Calculated properties

r²SCAN gives a neutral Ga vacancy in Cu2InGaO4 (C2/m) (32-atom cell) (remark: doubtful) a net spin moment of the cell of 3 μB and a largest spin moment on one atom of 0.305 μB.
vdW-DF-cx predicts that the neutral Ta self-interstitial in Ta$_2$YLaO$_8$ (P2, monoclinic) (simulation box of 24 atoms) has a net spin moment of the cell of 0.996 μB and a largest spin moment on one atom of 0.384 μB.
SCAN predicts that a neutral Ta vacancy in TaScO$_4$ (Pc, monoclinic) (simulation box of 24 atoms) has a net spin moment of the cell of 3 μB and a largest spin moment on one atom of 0.800 μB.
r²SCAN predicts that the neutral H interstitial in sinoite (Si$_2$N$_2$O) (simulation box of 40 atoms) has a net spin moment of the cell of 1 μB and a largest spin moment on one atom of 0.725 μB.
DFT-LDA gives Se-site As (site 4 of 5) in Mo$_3$NbSe$_5$Te$_3$ (P3m1, trigonal) (x_As = 20%) a net spin moment of the cell of 0.001 μB and a largest spin moment on one atom of 0.001 μB.
mBJ predicts that Zr-site Nb (site 2 of 2) in Zr$_3$SiO$_8$ (Cmmm, orthorhombic) (sublattice concentration 1/6) has a net spin moment of the cell of 1 μB and a largest spin moment on one atom of 0.902 μB.
HSEsol gives a neutral Si vacancy (4-fold site) in Ge2SiN4 (R3m) (28-atom cell) (remark: doubtful) a net spin moment of the cell of 0.500 μB and a largest spin moment on one atom of 0.495 μB.
r²SCAN+D3(BJ)-ATM gives a neutral Ti-on-Mg antisite in a sheet of MgTiO3 (30-atom cell) a net spin moment of the cell of 2 μB and a largest spin moment on one atom of 0.539 μB.
GGA-PBEsol gives N-site O (site 6 of 6) in VNb$_3$Ta$_2$N$_6$ (P3m1, trigonal) (x_O = 16.7%) (remark: doubtful: the moment doesn't fit the electron count, so bands are partly filled on this k-mesh) a net spin moment of the cell of 0.756 μB and a largest spin moment on one atom of 0.652 μB.
GGA-PBE gives a neutral Mo-on-S antisite (site 3 of 4) in MoW$_3$S$_8$ (Pmm2, orthorhombic) (simulation box of 24 atoms) a net spin moment of the cell of 2 μB and a largest spin moment on one atom of 2.100 μB.
r²SCAN gives Mg-site Bi (next to 4 S) in Mg$_2$Cd$_2$S$_3$Se (Pmm2, orthorhombic) (x_Bi = 25%) (remark: doubtful) a net spin moment of the cell of 1 μB.
r²SCAN predicts that Si4O7N (P1) (middle pair) has a net spin moment of the cell of 2 μB and a largest spin moment on one atom of 0.552 μB.
GGA-PBE gives a neutral Al-on-W antisite (next to 8 Al and 4 Ni) in Al$_5$NiW$_2$ (P4/mmm, tetragonal) (simulation box of 32 atoms) (remark: doubtful) a net spin moment of the cell of 0.001 μB.
PBE+D3(BJ) predicts that a neutral As vacancy in B$_5$N$_2$P$_2$As (Cm, monoclinic) (simulation box of 40 atoms) has a net spin moment of the cell of 1 μB and a largest spin moment on one atom of 0.666 μB.
GGA-PBE predicts that Fe at the Cr position in rhombohedral perovskite lanthanum orthochromite (1 out of 6) has a net spin moment of the cell of 2 μB and a largest spin moment on one atom of 3.635 μB.
RPBE predicts that a neutral In vacancy in AlInN$_2$ (Pmn2$_1$, orthorhombic) (simulation box of 32 atoms) has a net spin moment of the cell of 3 μB and a largest spin moment on one atom of 0.656 μB.
optB86b-vdW predicts that vanadium-site Sn in α-V$_2$O$_5$ (Pmmn, orthorhombic) (x_Sn = 25%) (remark: doubtful: the moment doesn't fit the electron count, so bands are partly filled on this k-mesh) has a net spin moment of the cell of 0.843 μB and a largest spin moment on one atom of 0.409 μB.
DFT-LDA gives a neutral Ga-on-As antisite in AlGaPAs (Pmm2, orthorhombic) (simulation box of 32 atoms) (remark: doubtful) a net spin moment of the cell of 0.101 μB and a largest spin moment on one atom of 0.013 μB.
GGA-PBEsol predicts that a neutral P vacancy (site 3 of 5) in Ga$_6$P$_5$As (P3m1, trigonal) (simulation box of 48 atoms) (remark: doubtful: the moment doesn't fit the electron count, so bands are partly filled on this k-mesh) has a net spin moment of the cell of 0.556 μB and a largest spin moment on one atom of 0.030 μB.
PBE+D3 predicts that a neutral Zn vacancy (site 2 of 2) in Zn$_2$Cd$_3$MgTe$_6$ (P3m1, trigonal) (simulation box of 36 atoms) (remark: doubtful: the moment doesn't fit the electron count, so bands are partly filled on this k-mesh) has a net spin moment of the cell of 1.555 μB and a largest spin moment on one atom of 0.286 μB.
GGA-PBE gives the neutral F interstitial in spinel In$_2$ZnO$_4$ (simulation box of 28 atoms) (remark: doubtful) a net spin moment of the cell of 0.358 μB and a largest spin moment on one atom of 0.054 μB.
GGA-PBEsol predicts that a neutral Al-on-As antisite (site 5 of 6) in Ga5AlAs6 (P3m1) (36-atom cell) (remark: doubtful: the moment doesn't fit the electron count, so bands are partly filled on this k-mesh) has a net spin moment of the cell of 0.875 μB and a largest spin moment on one atom of 0.073 μB.
vdW-DF-cx predicts that Si-site Mg (next to 4 Si) in Ge$_2$Si$_5$C (I$\bar{4}$, tetragonal) (sublattice concentration 1/20) (remark: doubtful: a missing or small moment may come from starting with too little spin, or none) has a net spin moment of the cell of 0.000 μB and a largest spin moment on one atom of 0.000 μB.
DFT-LDA gives a neutral In vacancy in double perovskite InAgCs$_2$Br$_6$ (simulation box of 40 atoms) (remark: doubtful) a net spin moment of the cell of 0.002 μB and a largest spin moment on one atom of 0.000 μB.